We ran r²SCAN on HSE06 geometries on Ir on Si's site in alpha-quartz SiO2 (space group P3221) (charge 0, spin 3/2, about C1 symmetry, nucleus: Si with 4 O at 1.61 to 1.62 Å, 3.19 Å from the atom with the most spin) (remark: the isotropic part lacks core polarization) and found that its ²⁹Si isotropic hyperfine coupling constant is -3.53 MHz and its ²⁹Si anisotropic hyperfine parameter b (with A∥ = a + 2b) is -0.76 MHz. We ran HSE06//r²SCAN+rVV10 on the reaction HCl(g) → HCl(surface, split or whole) on HCl/a-HfO2 at 5.0 HCl adsorbed per nm², with 6.7 OH per nm² before adsorption (1.20 nm² supercell) (remark: not checked against measurements; a rebuilt layer, which a real surface needn't reach; one patch of a glass that a learned potential made) and found that its average ΔE of reaction over the coverage range from zero to the present coverage is -0.95 eV and its average ΔE of reaction over the coverage range from 3.3 per nm² to the present coverage is -0.63 eV. When an O vacancy holding two H in amorphous InGaZnO4 (mean value over the sites) is calculated with HSE06 (relaxed in HSE06) + transition-state theory with r²SCAN prefactors (remark: a learned potential made the glass; not checked against measurements), the common logarithm of the jump frequency in s⁻¹ for the lowest-barrier H migration step among metal cations, charge state 0, at 100 °C is 2.9, the common logarithm of the jump frequency in s⁻¹ for the lowest-barrier H migration step among metal cations, charge state 0, at 250 °C is 5.9 and the common logarithm of the jump frequency in s⁻¹ for the lowest-barrier H migration step among metal cations, charge state 0, at 400 °C is 7.5. When the dissociation of adsorbed CH3NH into adsorbed CH3N and H on Mo(321) is calculated with harmonic transition-state theory on RPBE//rev-vdW-DF2, the log10(kf/s⁻¹) at 200 °C is 2.2, the log10(kf/s⁻¹) at 300 °C is 4.1, the log10(kf/s⁻¹) at 400 °C is 5.5 and the log10 of the reverse rate constant in s⁻¹ at 300 °C, per site at unit coverages is -0.7.